Computed values

1. Y5AsSe4 in Immm: MACE-MPA-0 (machine-learned potential) energy of formation -1.76 eV/atom
2. Rb3ErV2O8 in P-3m1, -1.2% biaxial strain in the (11-20) plane: TM (remark: not the ground state) largest spin moment on one atom 2.938 μB
3. Li3NbO4 in I-42m: DFT (PBEsol) calculated smallest direct gap 5.323 eV
4. MgCoV2 in F-43m: PET-OMat-S (machine-learned potential) (remark: without LO-TO splitting) top optical phonon 350 cm-1
5. MnFe3PtNi3 in Imm2: optPBE-vdW density of states within about 0.2 eV of the Fermi level 0.989 states/eV per atom, spin polarisation near the Fermi level 6.22 %, largest spin moment on one atom 2.667 μB
6. NiPtFe4 in P6/mmm, -1% biaxial strain parallel to (0001): DFT (PBEsol) density of states within about 0.2 eV of the Fermi level 1.264 states/eV per atom, spin polarisation near the Fermi level 32.61 %, largest spin moment on one atom 1.738 μB, orbital moment of the most magnetic element 0.040 μB, energy relative to the unstrained cell 3.694 meV/atom, mean in-plane stress, positive in tension -5.042 GPa
7. CuPd3La2Si4 in P-4m2: DFT (r2SCAN) (remark: doubtful) density of states within about 0.2 eV of the Fermi level 0.428 states/eV per atom
8. Zn5MgSe6 in R32: hybrid DFT (HSE06) calculated smallest direct gap 1.608 eV, median energy of the optical transitions 6.045 eV